At the PBEsol level, Pb2ZnO3 [P-3m1] shows a formation energy of -0.99 eV per atom.